Computed values

LAK on r2SCAN geometries run on amorphous InGaZnO4 (cooled at 3 K/ps), Ga atom (bonded to 4 O; 3.43 Å from the defect) at an O vacancy holding one H (charge +1; as H on metal; the missing O was bonded to 1 In and 2 Ga; nearest metals Ga at 1.5 Å, Ga at 2.0 Å, In at 2.5 Å, In at 3.2 Å and Ga at 3.6 Å) (remark: such values missed their lab check; a learned potential made the glass; includes a lasting rearrangement of the glass) finished: ⁷¹Ga quadrupole coupling C_Q (eQV_zz/h) = 17.1 MHz